First-principles data

## w-AlN, platinum on the aluminum site, charge -2, spin 1/2, about C1 symmetry, nucleus: N with 3 Al at 1.80 to 1.84 Å and 1 Pt at 2.06 Å, 2.06 Å from the atom with the most spin
HSE06 hybrid DFT results
smallest-magnitude principal value of the ¹⁴N hyperfine tensor: -3.43 MHz
nitrogen-14 hyperfine interaction tensor eigenvalue with the middle absolute value: -5.21 MHz
largest-magnitude principal value of the ¹⁴N hyperfine tensor: 8.90 MHz
core spin-polarisation contribution to the ¹⁴N Fermi contact term: -2.96 MHz

## zinc blende BN, pair made of silicon on the boron site and a hydrogen interstitial, charge +1, spin 1/2, about C3v symmetry, nucleus: N with 4 B at 1.53 to 1.57 Å, 3.13 Å from the atom with the most spin, mean of 3 alike
HSE06 hybrid DFT results
remark: this charge is never the stable one
smallest-magnitude principal value of the ¹⁴N hyperfine tensor: 5.27 MHz
nitrogen-14 hyperfine interaction tensor eigenvalue with the middle absolute value: 5.28 MHz
largest-magnitude principal value of the ¹⁴N hyperfine tensor: 7.10 MHz
core spin-polarisation contribution to the ¹⁴N Fermi contact term: -0.39 MHz

## beta-Si3N4 (P63/m), Re on Si's site, charge +2, spin 1/2, about Cs symmetry, nucleus: N with 2 Si at 1.78 to 1.80 Å and 1 Re at 1.84 Å, 1.84 Å from the atom with the most spin, mean of 2 alike
HSE06 hybrid DFT results
smallest-magnitude principal value of the ¹⁴N hyperfine tensor: -0.16 MHz
nitrogen-14 hyperfine interaction tensor eigenvalue with the middle absolute value: -4.69 MHz
largest-magnitude principal value of the ¹⁴N hyperfine tensor: -7.52 MHz
core spin-polarisation contribution to the ¹⁴N Fermi contact term: 0.28 MHz

## wurtzite GaN (P63mc), Li on Ga's site next to S on N's site, charge 0, spin 1/2, about Cs symmetry, nucleus: N with 3 Ga at 1.94 to 1.97 Å and 1 Li at 2.23 Å, with the most spin
HSE06 hybrid DFT results
smallest-magnitude principal value of the ¹⁴N hyperfine tensor: -8.22 MHz
nitrogen-14 hyperfine interaction tensor eigenvalue with the middle absolute value: -8.30 MHz
largest-magnitude principal value of the ¹⁴N hyperfine tensor: 101 MHz
core spin-polarisation contribution to the ¹⁴N Fermi contact term: -37.0 MHz